harmonic transition-state theory on optB88-vdW//rev-vdW-DF2 run on the reaction CH3NCH2* + O* → CH3NCH* + OH* on Mo(110) (remark: the same calculation in rev-vdW-DF2 missed its lab check on barriers; a lower path, on which other bonds change too, may exist) finished: log10 of the forward rate constant in s⁻¹ (200 °C, per site at unit coverages) = -2.9, log10 of the forward rate constant in s⁻¹ (300 °C, per site at unit coverages) = -0.1, log10 of the forward rate constant in s⁻¹ (400 °C, per site at unit coverages) = 1.8, log10 of the backward rate constant in s⁻¹ (300 °C, per site at unit coverages) = 4.0
DD-RSH-CAM run on β-Si3N4 [P63/m, hexagonal], point defect As_i (remark: a lower state may be missing; a further charge may be stable; this method missed its lab check) finished: lowest stable charge = -3 e